Ca2Pt3PdAl4 [P-4m2], neutral Al-on-Pd antisite, 40-atom cell by AM05 => density of states within about 0.4 eV of the Fermi level 0.480 states/eV per atom
Ti2Al [P63/mmc], neutral Ti vacancy (14-fold site), 36-atom cell by LDA => density of states within about 0.4 eV of the Fermi level 1.080 states/eV per atom
Ti₂MnRh₂CuGa₂ [P4̄m2, tetragonal], neutral antisite Mn on the Rh sublattice (Mn_Rh) (8-fold site), 32-atom cell by r2SCAN+rVV10 => density of states within about 0.4 eV of the Fermi level 0.412 states/eV per atom
IrInO₄ [P2/c, monoclinic] by LDA (VWN) => density of states within about 0.4 eV of the Fermi level 0.714 states/eV per atom
NbAu₂ [P6/mmm, hexagonal], Nb-site Sb (Sb_Nb), 25% Sb by HSE12 => density of states within about 0.4 eV of the Fermi level 0.367 states/eV per atom
MgNiAu6 [P4/mmm] by HSE06 => density of states within about 0.4 eV of the Fermi level 0.291 states/eV per atom
V₂PtSi₂ [P4/mbm, tetragonal] by HSEsol => density of states within about 0.4 eV of the Fermi level 0.473 states/eV per atom
AgCuPS₄ [I4̄, tetragonal], P-site Ge (Ge_P), 1 in 5 by r2SCAN => density of states within about 0.4 eV of the Fermi level 0.604 states/eV per atom
Au₃Zn [R3̄m, rhombohedral], Au-site Pt (Pt_Au) (next to 9 Au and 3 Zn), 8.33% Pt by vdW-DF-C09 (remark: doubtful) => density of states within about 0.4 eV of the Fermi level 0.341 states/eV per atom
Fe5CoPd2Pt2 [Pmm2] by HSE06 (remark: doubtful: the cells may be in different spin or electronic states, so their differences needn't come from the stated change) => density of states within about 0.4 eV of the Fermi level 0.342 states/eV per atom, spin polarisation near the Fermi level -46.08 %
Co₃Cu₄ [R3m, rhombohedral], Cu-site Au (Au_Cu) (site 3 of 4), 6.25% Au by PBEsol => density of states within about 0.4 eV of the Fermi level 0.744 states/eV per atom, spin polarisation near the Fermi level -51.15 %, net spin moment of the cell 19 μB, largest spin moment on one atom 1.658 μB
SrNi₂Al₉ [P6/mmm, hexagonal], neutral Al vacancy (V_Al) (2-fold site), 24-atom cell by rSCAN => density of states within about 0.4 eV of the Fermi level 0.243 states/eV per atom